Calculated properties

Crystal	Symmetry	Theory	Result
manganese cobalt zinc germanide (MnCoZnGe)	F$\bar{4}$3m	r²SCAN	volumetric mass density 8.27 g cm⁻³; formation energy ΔE$_{cp}$ relative to the most competing phases 251 meV per atom; cohesive energy per atom 3.26 eV per atom; density of states at the Fermi energy 0.32 per eV per atom
iridium copper hydride (IrCu$_3$H$_6$)	P$\bar{3}$1c	r²SCAN	volumetric mass density 6.58 g cm⁻³; formation energy ΔE$_{cp}$ relative to the most competing phases 46 meV per atom; cohesive energy per atom 3.24 eV per atom
SmIr2Ge2	P4/nmm	r²SCAN	volumetric mass density 12.51 g cm⁻³; formation energy ΔE$_{cp}$ relative to the most competing phases -51 meV per atom; density of states at the Fermi energy 0.47 per eV per atom
TlCr(SO4)2	P-3m1	r²SCAN	volumetric mass density 4.15 g cm⁻³; cohesive energy per atom 4.46 eV per atom